Calculated properties

HSE06 run on intermetallic Sr2Au2Bi in Cmmm, no. 65, (110)-oriented surface, 13.5 Å film finished: density of states N(E) averaged over approximately E_F ± 0.2 eV = 0.251 states/eV per atom